First-principles data

amorphous In2O3, O atom (bonded to 3 In; 2.95 Å from the defect) at interstitial H (charge -1; as a hydroxyl; nearest metals In at 2.5 Å, In at 2.6 Å, In at 2.8 Å, In at 2.9 Å and In at 3.0 Å)
functional: HSE06 on r2SCAN geometries
remark: such values missed their lab check; a learned potential made the glass; it may ionize in a larger cell; metals trap two of the electrons, and in HSE06 such forms are almost never as stable as charge +1; includes a lasting rearrangement of the glass; the sign means little, as η is near 1
electric quadrupole coupling constant C_Q of the O-17 nucleus: 3.86 MHz

amorphous In-Ga-Zn oxide (In:Ga:Zn = 3:1:1), O atom (of a hydroxyl; neighbours Ga at 2.07 Å (which has 5 O), Ga at 2.23 Å (6 O), In at 2.26 Å (6 O); H at 0.984 Å; 0.98 Å from the defect) at interstitial H (charge -1; as a hydroxyl; nearest metals Ga at 2.5 Å, In at 2.7 Å, Ga at 2.7 Å, In at 2.9 Å and Ga at 3.1 Å)
functional: DFT-r2SCAN
remark: such values missed their lab check; a learned potential made the glass; it may ionize in a larger cell; metals trap two of the electrons, and in HSE06 such forms are almost never as stable as charge +1; includes a lasting rearrangement of the glass
electric quadrupole coupling constant C_Q of the O-17 nucleus: -6.09 MHz
η (EFG): 0.15

Ga$_{2}$O$_{3}$ in the amorphous phase, O atom (bonded to 3 Ga; 2.42 Å from the defect) at an O vacancy (charge +2; the missing O was bonded to 3 Ga; nearest metals Ga at 1.6 Å, Ga at 2.1 Å, Ga at 2.2 Å, Ga at 3.1 Å and Ga at 3.3 Å)
functional: LAK on r2SCAN geometries
remark: such values missed their lab check; a learned potential made the glass; includes a lasting rearrangement of the glass
electric quadrupole coupling constant C_Q of the O-17 nucleus: 5.26 MHz

amorphous oxide of Ga and Zn in the atomic ratio 1:1, O atom (bonded to 2 Ga and 1 Zn; 3.10 Å from the defect) at an O vacancy (charge 0; the missing O was bonded to 2 Ga and 1 Zn; nearest metals Ga at 1.7 Å, Zn at 1.9 Å, Ga at 2.9 Å, Ga at 3.0 Å and Ga at 3.6 Å)
functional: LAK on r2SCAN geometries
remark: such values missed their lab check; a learned potential made the glass; includes a lasting rearrangement of the glass
electric quadrupole coupling constant C_Q of the O-17 nucleus: 5.27 MHz